Calculations on the Zn_Au defect (next to 6 Bi and 2 Cu) in trigonal Au2Cu4Sn3Bi3 (P3m1) (1 out of 6) with HSE06 yield a mean density of states in a window of roughly ±0.4 eV centred on EF of 0.361 states/eV per atom.
With LDA, we obtain for the V_Ag^{0} defect (site 6 of 6) in triclinic BaAg10Zn2 (P-1) (26-atom supercell) a mean density of states in a window of roughly ±0.4 eV centred on EF of 0.328 states/eV per atom.
With AM05, we obtain for cubic Ti3AuC (Pm-3m) a mean density of states in a window of roughly ±0.4 eV centred on EF of 0.720 states/eV per atom.
Calculations on the In_Al defect (site 6 of 10) in trigonal AgAl5 (P3m1) (1 out of 40) with LDA yield a mean density of states in a window of roughly ±0.4 eV centred on EF of 0.377 states/eV per atom.